wurtzite AlN (P63mc), Re on Al's site, charge -1, spin 5/2, about C3v symmetry, nucleus: Al with 4 N at 1.85 to 1.90 Å, 3.02 Å from the atom with the most spin, mean of 9 alike by HSE06 (remark: the isotropic part lacks core polarization) -> isotropic component of the aluminum-27 hyperfine interaction 3.13 MHz, ²⁷Al anisotropic hyperfine constant b (A∥ = a + 2b) -0.42 MHz
α-aluminium oxide, complex formed by O-site F and Al-site Zr (F_O–Zr_Al), charge +1, spin 1/2, about C1 symmetry, nucleus: Al with 5 O at 1.76 to 2.00 Å, 2.9 Å from the atom with the most spin by DD-PBE0 on HSE06 geometries (remark: the isotropic part lacks core polarization) -> isotropic component of the aluminum-27 hyperfine interaction 8.32 MHz, ²⁷Al anisotropic hyperfine constant b (A∥ = a + 2b) 3.58 MHz